First-principles data

1. 4H-silicon carbide in P6_3mc, vanadium incorporated on the Si sublattice paired with a H interstitial defect, 4H structure, spin-1 center with net charge 0, k site of the Si sublattice, roughly Cs symmetry: PBEsol on HSE06 geometries combined contribution of all carbon atoms to the net spin magnetisation 0.15 electrons, combined contribution of all hydrogen atoms to the net spin magnetisation 0.10 electrons, combined contribution of all silicon atoms to the net spin magnetisation 0.18 electrons, combined contribution of all vanadium atoms to the net spin magnetisation 1.57 electrons